With DFT (r2SCAN), we obtain for GaTi16Si31 (C2, #5) a formation energy of -0.51 eV per atom. With DFT (r2SCAN), we obtain for Ag3RhMg4 (Im-3m, #229) a formation energy of -0.27 eV per atom. Calculations on Cr3ScMg2S8 (R-3m, #166) with DFT (r2SCAN) yield a formation energy of -1.43 eV per atom. With DFT (r2SCAN), we obtain for CuAsO4 (C2/c, #15) a formation energy of -0.96 eV per atom. With r2SCAN+rVV10, we obtain for ScTiSb (I4/mmm) a formation energy of -0.82 eV per atom. With DFT (r2SCAN), we obtain for Sn2AuPd3 (P-3m1, #164) a formation energy of -0.39 eV per atom. With optB86b-vdW, we obtain for HfGe7F32 (I-43m, #217) (ISPIN = 1) a formation energy of -2.56 eV per atom. Calculations on FeCuBi2O6 (R3, #146) with hybrid DFT (HSE06) yield a formation energy of -1.04 eV per atom. Calculations on C2HCl5 (P21/c) with r2SCAN+rVV10 yield a formation energy of -0.32 eV per atom. With DFT (r2SCAN), we obtain for W4NbTa4 (I4/mmm, #139) a formation energy of -0.06 eV per atom. Calculations on IrHg7Cu16Si8Te24S8 (Cm, #8) with r2SCAN+rVV10 yield a formation energy of -0.17 eV per atom. Calculations on Cu2HgGeTe2S2 (C2) with r2SCAN+rVV10 yield a formation energy of -0.23 eV per atom.